α-cristobalite SiO2(101) with 4.9 single silanols per nm², reaction O-H* + O-ZrCl3* → (O)2ZrCl2* + HCl (later ligand exchange; following O-H* + ZrCl4 → O-ZrCl3* + HCl; the grafted Zr is bonded to one O and one OH of the surface), 1.63 nm² cell by r²SCAN+rVV10 -> bond distance of the new Zr-O bond in the product state 1.93 Å